Simulation summary

[GGA-PBEsol] Co3 Ni1 Si8 [I4/mmm], neutral cobalt self-interstitial, 24-atom supercell, elemental reference states: formation energy = -0.42 eV
[r2SCAN+D3(BJ)] Mo2 Nb1 Se8 W1 [Pmm2], neutral molybdenum-site vacancy (site 2 of 2), 24-atom supercell, elemental reference states: formation energy = 5.65 eV
[r2SCAN+rVV10] ordered Hf0.5Ti0.5N [P2/m], neutral nitrogen-site vacancy (site 1 of 4), 24-atom supercell, elemental reference states (remark: doubtful: it includes the strain energy of another functional's geometry): formation energy = 3.81 eV
[SevenNet-0 (machine-learned potential)] Ge3 Se2 Sn1 Te2 [P1], neutral fluorine interstitial, 32-atom supercell, elemental reference states (remark: doubtful): formation energy = -2.26 eV
[MACE-MPA-0 (machine-learned potential)] Bi1 Mg2 O12 Sb3 [Cmm2], neutral oxygen-site vacancy (site 2 of 6), 36-atom supercell, elemental reference states: formation energy = 2.85 eV
[LDA] TaMoSe4 [P-6m2], neutral Cu interstitial, 24-atom cell, from the pure elements (remark: doubtful: it includes the strain energy of another functional's geometry): formation energy = 0.12 eV
[LDA] LiTi3S6 [P-3m1], neutral S vacancy (site 3 of 3), 40-atom cell, from the pure elements (remark: doubtful: it includes the strain energy of another functional's geometry): formation energy = 3.71 eV
[GGA-PBE] C2 Pb1 Si1 [P-4m2], neutral lead self-interstitial, 32-atom supercell, elemental reference states (remark: doubtful): formation energy = 7.61 eV
[PW91] Na2 Se5 Si2 [Cmcm], neutral hydrogen interstitial, 36-atom supercell, elemental reference states (remark: doubtful: it includes the strain energy of another functional's geometry): formation energy = 2.20 eV
[GGA-PBE] MgLiN [Imm2], neutral F interstitial, under -2.4% of biaxial strain in the (110) plane, 24-atom cell, from the pure elements: formation energy = -1.48 eV
[SevenNet-l3i5 (machine-learned potential)] Pd [Fm-3m], neutral O interstitial, 27-atom cell, from the pure elements: formation energy = 0.46 eV
[r²SCAN] Al1 Ga1 In2 S6 [R3], neutral lithium interstitial, 30-atom supercell, elemental reference states (remark: doubtful: it includes the strain energy of another functional's geometry): formation energy = -0.73 eV
[r2SCAN+D3(BJ)] Si4 Ta1 Ti1 [Amm2], neutral antisite tantalum on the titanium sublattice, 30-atom supercell, elemental reference states (remark: doubtful: it includes the strain energy of another functional's geometry): formation energy = 1.02 eV
[MACE-MPA-0+D3(BJ) (machine-learned potential)] Cu1 Li2 O2 [Immm], neutral lithium self-interstitial, 25-atom supercell, elemental reference states: formation energy = -0.71 eV
[PET-OMat-S+D3(BJ) (machine-learned potential)] WMoS4 [R3m], neutral S vacancy (site 2 of 4), 24-atom cell, from the pure elements: formation energy = 3.41 eV
[PET-OMat-S (machine-learned potential)] Al6 Cu3 Pt1 [P3m1], neutral antisite aluminum on the copper sublattice (site 2 of 3), 30-atom supercell, elemental reference states: formation energy = 1.37 eV